Simulation summary

We ran r2SCAN+D3(BJ)-ATM on V8Au [I4/mmm] and found that its DOS near EF (about ±0.2 eV) is 0.947 states/eV per atom.
We ran DFT (r2SCAN) on the (100) surface plane of V₅Ga₃ [I-4m2] (film 7.3 angstroms in thickness) and found that its WF is 4.44 eV.